N12 run on Al4As3Ga2Sb3 in Cm, No. 8 (remark: doubtful: it includes the strain energy of another functional's geometry) finished: formation energy = -0.14 eV/atom
DFT-PBEsol run on Pt2MnGa in Fm-3m finished: magnetic moment per atom = 1.02 Bohr magnetons per atom
SevenNet-0 (machine-learned potential) run on Ir-Cu-Al compound Ir3CuAl4 in I4/mmm, No. 139, I4/mmm atomic arrangement with 50% mixed pairs finished: volume = 13.7 Å3/atom
DFT-PBEsol run on spinel trinickel tetraselenide finished: bulk modulus = 113 GPa